Formula	Space group	Case	Functional	Remark	Result
monoclinic HfO₂	P2₁/c, monoclinic	Hf-site Si paired with Hf-site Si, spin-polarized, total moment 1 μB at charge state +1 and 0 μB at charge state 0	DD-r2SCAN	the host also self-traps holes; from an extrapolated curve; such barriers missed their lab check, and real ones can be far lower	ΔEb for hole capture, q = 0 (classical, from potential energy curves along the configuration coordinate) 0.00 eV; Marcus barrier height for hole trapping at the defect with charge 0 0.01 eV
hydroxylated α-Al₂O₃(0001) (15.3 bridging OH nm⁻²)	-	reaction O-H* + Mg(EtCp)2 → O-Mg(EtCp)* + EtCpH (first ligand exchange), computational cell spanning 1.37 nm^2	transition-state theory on rev-vdW-DF2//r2SCAN+rVV10	r2SCAN+rVV10 missed its lab check on barriers	log10 surface reaction rate constant (s⁻¹, from the adsorbed state, 100 °C) 2.8; log10 surface reaction rate constant (s⁻¹, from the adsorbed state, 200 °C) 5.0; log10 surface reaction rate constant (s⁻¹, from the adsorbed state, 300 °C) 6.4; log10 surface reaction rate constant (s⁻¹, from the adsorbed state, 400 °C) 7.4
adsorbate-free W(110)	-	band of the antisymmetric W-C stretch of C bonded to O and three W (one mode per cell) at the reacting site after the step Ru(dmbd)(CO)3 → Ru(dmbd)(CO)2* + CO* (dmbd = 2,3-dimethylbutadiene), slab model with a cell area of 1.1 nm²	rev-vdW-DF2	the product may have lower forms	mean bond length ⟨r⟩ of the stretching bonds 2.088 Å
the gas-phase ligand exchange SiH(N(CH3)2)3 + Al(CH3)3 → SiH(CH3)(N(CH3)2)2 + Al(N(CH3)2)(CH3)2	-	-	PW6B95-D3(BJ)//ωB97X-D3(BJ)	not checked against measurements	ΔH_rxn at 298 K -29.6 kJ mol⁻¹
BiSbTe₃	P2/m, monoclinic	Sb-site Ba, ordered phase of the alloy	DD-RSH-CAM + a hydrogenic model with r2SCAN's band mass	an unsure finite-size correction; spin-orbit coupling matters here, and is left out; this method missed its lab check	transition level ε(0/-1) measured from the VBM 0.00 eV; transition level ε(0/-1) measured down from the CBM 0.47 eV
metathesis reaction SiH₂I₂ + Ga(CH₃)₃ → SiHI₂CH₃ + GaH(CH₃)₂ in the gas phase	-	-	ωB97X-D3(BJ)	-	r(Si–H) of the reacting bond in the first reactant 1.48 Å; first-reactant Mayer bond order for the Si–H bond that undergoes reaction 0.94; q_Hirshfeld(Si) in the first reactant 0.24 e; separation between the Ga and C atoms of the second reactant's reacting bond 1.97 Å; Mayer bond order (MBO) of the reactive Ga–C bond in the second reactant 1.03; Hirshfeld charge at the Ga center of the second reactant 0.52 e
amorphous ternary oxide containing gallium and zinc in a mole ratio of 1 to 5	-	Zn atom (bonded to 4 O; 2.12 Å from the defect) at an O vacancy (charge +2; the missing O was bonded to 4 Zn; nearest metals Zn at 2.1 Å, Zn at 2.4 Å, Zn at 2.5 Å, Zn at 2.5 Å and Zn at 3.0 Å)	LAK on r2SCAN geometries	such values missed their lab check; a learned potential made the glass	⁶⁷Zn quadrupolar coupling constant C_Q -20.8 MHz
Al(N(CH3)2)3 adsorbed on Al-terminated θ-CuAl2(001) precovered with 8.2 Cl per nm²	-	1.83 nm² cell	r2SCAN+rVV10//rev-vdW-DF2	the same calculation in rev-vdW-DF2 missed its lab check on clean surfaces; the surface itself rearranges; it binds differently on the clean surface	change in E_ads with respect to the pristine surface (positive = less strongly bound) 2.21 eV
ordered Hf₀.₅Zr₀.₅O₂	Pc, monoclinic	Hf-site Ta paired with H in an interstitial position, polar orthorhombic phase, Hf and Zr in alternate (001) planes, charge -1, C1 symmetry, local vibrational mode: the highest of 3, mainly a stretch of Ta-H	HSE06 at r2SCAN's lattice	-	mode frequency (harmonic) 1664 cm^-1
adsorbed CH₃NC(CH₃)NCH₂ on Al-terminated NiAl(100)	-	-	detailed balance with unit sticking on rev-vdW-DF2	this method missed its lab check on binding energies	log10 of the desorption rate constant in s⁻¹ at 200 °C -24.7; log10 of the desorption rate constant in s⁻¹ at 300 °C -17.0; log10 of the desorption rate constant in s⁻¹ at 400 °C -11.6
TaSi₂	P6₂22, hexagonal	-	PBEsol + non-self-consistent spin-orbit coupling on rescaled r2SCAN geometries	not checked against measurements	bulk ballistic conductance per unit area along [112̄3̄] at 300 K 0.378 ×10¹⁵ S/m²
SiCl2 adsorbed on Si-terminated Mo3Si(110) precovered with 11.8 O per nm²	-	1.35 nm² cell	rev-vdW-DF2	the surface itself rearranges; the layer rearranges into a higher form than its reference, and a lower one may exist; the layer has a lower arrangement that the search missed	minimum adsorbate–surface Si–Mo distance 2.35 Å; chlorine–silicon bond length in the adsorbate 2.06 Å
an extra Ir atom in amorphous GeO2	-	mean over cells' lowest sites	PBEsol on r2SCAN geometries	not checked against measurements; a learned potential made the glass	transition level ε(+3/+2) measured from the VBM 0.33 eV; transition level ε(+2/+1) measured from the VBM 0.83 eV; transition level ε(+1/0) measured from the VBM 1.96 eV; transition level ε(0/-1) measured from the VBM 2.46 eV
niobium cluster containing 3 atoms, supported on titanium(0001)	-	lowest-energy isomer identified, without surface reaction	DFT (PBEsol)	the same calculation in r2SCAN+rVV10 missed its lab check; includes a change of the slab's own moment; the program warned about an electronic state; the slab's magnetism may be an artefact	energy to remove one atom from the cluster as an isolated adatom 1.38 eV
near-interface In_Al in an a-Al₂O₃/a-InGa₃Zn₂O₈ stack	-	d = 4.8 Å from interface 2 into a-Al₂O₃, local coordination 5 × O	TASK	one site in one model; shallow levels aren't counted	q for E_VBM ≤ EF ≤ E_CBM in a-InGa₃Zn₂O₈ 0.00 e
3C-SiC	F-43m	C on Si's site next to O on C's site, 3C polytype, charge +1, C3v symmetry, atom: the defect's C, with 3 C as neighbours	r2SCAN meta-GGA	-	largest wavenumber from the one-atom partial Hessian (rest of the lattice frozen) 788 cm^-1; Einstein wavenumber along the intermediate principal axis (all other atoms fixed) 781 cm^-1; Einstein-oscillator wavenumber ν̃_E for one atom vibrating along its axis of smallest force constant in an otherwise rigid lattice 496 cm^-1
Mo(N(CH₃)₂)4(ads) → Mo(CH₃NCH₂)(N(CH₃)₂)3(ads) + H(ads) on the Mo(321) surface precovered with 5.4 CH₃ per nm²	-	periodic surface cell of 1.67 square nanometres	RPBE//rev-vdW-DF2	the layer rearranges into a higher form than its reference, and a lower one may exist; the search may have missed a lower arrangement of the layer	saddle-point energy with respect to the gaseous reactant 2.84 eV; ΔEa,app (covered − clean), with gas-phase reference states 3.21 eV
the gas-phase abstraction WO2Cl2 + SiCl3 → WO2Cl + SiCl4	-	-	transition-state theory with Eckart tunneling on ωB97M-V//ωB97X-D3(BJ)	not checked against measurements; strong spin-orbit coupling is left out	log10 of the ratio of reaction rate to collision rate at 100 °C in the high-pressure limit -7.8; log10 of the ratio of reaction rate to collision rate at 200 °C in the high-pressure limit -7.4; log10 of the ratio of reaction rate to collision rate at 300 °C in the high-pressure limit -7.1; log10 of the ratio of reaction rate to collision rate at 400 °C in the high-pressure limit -6.9
B4 ZnO	-	Zn-site Ag paired with O-site S, energetically preferred configuration in each charge state	HSE06 hybrid DFT	not checked against measurements	relaxation volume in charge state 0 17.6 Å3; slope of the defect formation energy versus biaxial strain in the (001) plane (tensile positive) for charge state 0 -250 meV/%; formation energy change per unit tensile strain under [100] uniaxial stress, defect charge 0 -71 meV/%
TiN(001)/a-SiO₂/TiN(001) MIM structure with 1.7 added oxygen atoms per nm²	-	Ti on Si's site (2.1 Å into the amorphous SiO2 from the electrode's outer plane; nearest its centre are Ti at 0.0 Å, O at 1.9 Å and O at 1.9 Å) in a stack	PBEsol on r2SCAN geometries	atoms' shifts narrowly missed their lab check; one small model of the interface	defect-induced Si 2p core-level binding-energy shift without final-state effects, for an individual atom 3.4 Å from the defect centre -0.15 eV; defect-induced N 1s core-level binding-energy shift without final-state effects, for an individual atom 3.5 Å from the defect centre 0.00 eV; defect-induced O 1s core-level binding-energy shift without final-state effects, for an individual atom 3.5 Å from the defect centre -0.03 eV; defect-induced N 1s core-level binding-energy shift without final-state effects, for an individual atom 3.7 Å from the defect centre 0.03 eV
bare GaN(10-10)	-	W atom (in C6O5W; bonded to 6 C, and to Ga of the surface) of reacted W(CO)6 (split into C6O5W (on Ga and N) and O (on Ga)), coverage 1.01 per nm²	r2SCAN on r2SCAN+rVV10 geometries	other products may be lower	net Bader charge of the tungsten atom in the ground state 1.56 e; W Bader charge (core-hole state, incl. hole charge) 1.25 e; adsorbate Bader electron gain in the core-hole state (overstates charge transfer) 0.41
ZB ZnS(110) at a coverage of 1 H₂S per top-layer Zn (2/3 as H₂S*, 1/3 as SH* + H*)	-	band of the S-H stretch of hydrogen-bonded SH2 bonded to Zn (the lower in wavenumber of 2 such; one mode per cell) at the reacting site after the step S-H* + MoO2Cl2 → S-MoO2Cl* + HCl, slab model with a cell area of 1.2 nm²	DFT (PBEsol)	the product may have lower forms	mean bond length ⟨r⟩ of the stretching bonds 1.400 Å
AlTi₂C	P6₃/mmc, hexagonal	V_Ti–F complex, F with 3 Ti neighbors, one Al vacates its site to form the antisite Al_Ti	r2SCAN meta-GGA	not checked against measurements; the lone vacancy reconstructs, with one Al atom moved from its own site to a site of Ti	binding energy Eb between the vacancy and the F interstitial (zero-point vibrations omitted, positive if binding is favourable) 1.91 eV; E_bind(F_i–vacancy) incl. ZPE (attraction positive) 1.89 eV
luzonite Ga₀.₇₅Al₀.₂₅As	P4̄3m, cubic	Ga-site Na, ordered phase of the alloy	DD-RSH-CAM	-	most positive thermodynamically stable charge state 0.00 e; minimum stable charge state -2 e
Ce(CH₃O₃S)(H₂O)₈²⁺ (aq)	-	tricapped trigonal prismatic, doublet, ligand bound by 1 sulfuryl O; ligand, in any protonation state: methanesulfonate	B3LYP-D4/C-PCM with no outer waters	-	Ce–O(sulfuryl) bond length 2.572 Å; shortest Ce–O(water) distance 2.587 Å; longest Ce–water bond distance 2.617 Å
TMSDMA on the clean Re(0001) surface	-	molecular adsorbate, areal density 0.95 nm⁻²	r2SCAN+rVV10	this method missed its lab check	E_slab+ads − E_slab − E_ads,free -1.44 eV
a single Zn adatom at an A step (with a square microfacet) of Os(0001)	-	-	DFT (PBEsol)	-	total-energy difference, adatom at the base of the step minus adatom on the terrace -1.041 eV
(0001) face of beta-Si₃N₄ carrying 6.0 NH₂ and 6.0 NH groups per square nanometer	-	etch step (*N)2(*NH)Si(CH3) + HCl(g) → (*N)2(*NH)SiCl + CH4(g) (HCl replacing CH3), lateral cell size: 1.50 nm²	RPBE//r2SCAN+rVV10	not checked against measurements; a proton is already shared or passed in the adsorbed state	energy of adsorption before reaction (negative = favourable) -0.44 eV
wurtzite AlN	P6₃mc, hexagonal	Al-site Be paired with Al-site Zn, energetically preferred configuration in each charge state	r2SCAN meta-GGA	the pair may not be bound; not checked against measurements	transition level ε(-1/-2) measured from the VBM 1.34 eV; d(ET − EV)/dp, -1/-2 level 7 meV/GPa; pressure coefficient of the energy separation from the (-1/-2) level up to the CBM 36 meV/GPa
silver-containing Σ = 3 (111)[11̄0] symmetrical tilt (coherent twin) boundary in face-centred cubic Rh	-	substituted for Rh, areal solute concentration 1.33 atoms/nm²	LAK + Landauer transport	the same calculation in r2SCAN missed its lab check on pure metals' clean boundaries; may not be converged	solute contribution to the specific grain boundary resistance 0.0592 fΩ m²; ASR (area-specific resistance) 0.126 fΩ m²; mean electron reflection probability 22.1 %; Landauer–Büttiker conductance per unit area 1.745 ×10¹⁵ S/m²
gaseous ScH(OMe)2	-	name: hydridodimethoxoscandium	binary-encounter-Bethe (BEB) theory on G0W0 levels//ωB97X-D3(BJ)	not checked against measurements	σ_ion (total, electron impact, 70 eV) 14.2 Å²; σ_ion (total, electron impact, 100 eV) 14.0 Å²; σ_ion (total, electron impact, 200 eV) 11.3 Å²; σ_ion (total, electron impact, 500 eV) 6.80 Å²; σ_ion (total, electron impact, 1000 eV) 4.16 Å²
Si₀.₂₅Ge₀.₇₅(001)-2×1 (clean)	-	band of the Si-Si stretch of SiH3 bonded to Si (mixed with the motion of the slab's own bonds; one mode per cell) at the reacting site after the step SiH4(g) → SiH3* + H* (at the two atoms of one dimer (bare Si and bare Si)), slab model with a cell area of 2.5 nm²	rev-vdW-DF2	not checked against measurements; the product may have lower forms	out-of-plane IR intensity per cell 0.2 km/mol